We ran ωB97M-V//ωB97X-D3(BJ) on the metathesis reaction SiHCl3 + AlI3 → SiHCl2I + AlClI2 in the gas phase (remark: not checked against measurements) and found that its reaction enthalpy at 298 K is 9.6 kJ/mol, its Gibbs energy of reaction at 100 °C and 1 bar is 1.3 kJ/mol, its Gibbs energy of reaction at 200 °C and 1 bar is -1.1 kJ/mol, its Gibbs energy of reaction at 300 °C and 1 bar is -3.6 kJ/mol and its Gibbs energy of reaction at 400 °C and 1 bar is -6.1 kJ/mol.
When the gas-phase reaction MoCl5 + Si(OH)(CH3)(OSiH3)2 → Mo(OSi(CH3)(OSiH3)2)Cl4 + HCl (second reactant: a molecular model of a silanol beside a methyl; surface modeled: a low-k organosilicate) is calculated with PW6B95-D3(BJ)//ωB97X-D3(BJ) (remark: not checked against measurements), the reaction enthalpy at 298 K is -59.0 kJ/mol.
We ran r²SCAN-D4//ωB97X-D3(BJ) on the gas-phase proton-transfer reaction Al(CH3)2Cl + N2H4 → Al(NH2NH)(CH3)Cl + CH4 and found that its reaction enthalpy at 298 K is -110.5 kJ/mol.
We ran PW6B95-D3(BJ)//ωB97X-D3(BJ) (ωB97X-V for some structures) on the gas-phase oxidative addition Ru(cymene) + SiH2Cl2 → Ru(SiH2Cl)(cymene)Cl (cymene: p-cymene) (remark: the same calculation in ωB97M-V missed its lab check on transition metals' reaction enthalpies) and found that its reaction enthalpy at 298 K is -220.7 kJ/mol.
When the gas-phase reaction Rh(hfac)(CO)2 → Rh(hfac)(CO) + CO (hfac: hexafluoroacetylacetonate) is calculated with RPBE//PBE0-D3(BJ) (remark: not checked against measurements), the reaction enthalpy at 298 K is 203.0 kJ/mol.
We ran optB88-vdW//PBE0-D3(BJ) on the gas-phase reaction AlH2(Me-amd) → AlH2(CH3NC(CH3)NCH2) + H (Me-amd: N,N'-dimethylacetamidinate) (remark: not checked against measurements) and found that its reaction enthalpy at 298 K is 349.0 kJ/mol.
When the gas-phase reaction In(tBu)3 → InH(tBu)2 + Me2C=CH2 is calculated with CCSD(T)//PBE0-D3(BJ) (remark: not checked against measurements), the reaction enthalpy at 298 K is 75.6 kJ/mol.
We ran r²SCAN+rVV10//PBE0-D3(BJ) on the gas-phase reaction HI → H + I (remark: not checked against measurements) and found that its reaction enthalpy at 298 K is 289.0 kJ/mol.